Calculated properties

With r2SCAN, we obtain for PbSi₄C₅ (R3m) a ΔEf of 0.17 eV per atom.